DFT results

| crystal | space group | theory | result |
|---|---|---|---|
| tetragonal FeCo<sub>3</sub> | P4/nmm, tetragonal | r2SCAN meta-GGA | logarithmic volume derivative of the magnetic moment 0.41; bulk modulus B 202 GPa |
| triclinic C<sub>10</sub>H<sub>22</sub>O<sub>2</sub>Sn | P-1, triclinic | r²SCAN+rVV10 | H–C nearest-neighbor distance 1.09 angstrom; C–O nearest-neighbor distance 1.42 angstrom; C–C nearest-neighbor distance 1.52 angstrom; Sn–O nearest-neighbor distance 2.13 angstrom |